First-principles data

hexagonal Mg$_{3}$Ag$_{2}$CuY$_{3}$ (space group P$\bar{6}$2m); r2SCAN; mean atomic volume: 22.7 Å3/atom
A15 Nb$_{3}$Si (space group Pm$\bar{3}$n), (111) plane strained biaxially by +1.2%; rSCAN; density of states within about 0.2 eV of the Fermi energy: 1.297 states/eV per atom
Co4Ag3Al (space group Cm); PBEsol+DMFT; max. long-lived d moment (PM state): 1.181 Bohr magnetons; largest instantaneous d-shell magnetic moment: 1.712 Bohr magnetons; quasiparticle mass enhancement: 2.772
rhombohedral PdRbF$_{6}$ (space group R$\bar{3}$m); SevenNet-l3i5 (machine-learned potential); VRH shear modulus G: 5.29 GPa; VRH-averaged elastic modulus E: 14.26 GPa; elastic stiffness c11: 30.38 GPa; elastic stiffness c12: 14.94 GPa; elastic stiffness c13: 5.00 GPa; elastic stiffness c33: 31.06 GPa
orthorhombic Ni$_{6}$PdPt$_{2}$Fe$_{3}$ (space group Pmm2), at 2.5 GPa; r²SCAN-L; density of states within about 0.4 eV of the Fermi energy: 0.816 states/eV per atom; degree of spin polarisation around E$_{F}$: -61.68 %; maximum spin magnetic moment on a single atom: 3.086 Bohr magnetons
orthorhombic PbTiO$_{3}$ (lead titanium oxide) (space group Amm2); PBEsol; harmonic average of the effective mass of holes over crystal directions: 0.456 m_e
orthorhombic CrTi$_{6}$Sb$_{2}$ (space group Amm2), +1% uniaxial strain parallel to [001]; r2SCAN; theoretical VBM–CBM gap: 0.00 eV
rhombohedral Sr$_{2}$AsI (space group R$\bar{3}$m); SevenNet-l3i5 (machine-learned potential); VRH shear modulus G: 13.11 GPa; VRH-averaged elastic modulus E: 34.19 GPa; elastic stiffness c11: 50.90 GPa; elastic stiffness c12: 19.07 GPa; elastic stiffness c13: 20.72 GPa; elastic stiffness c33: 40.03 GPa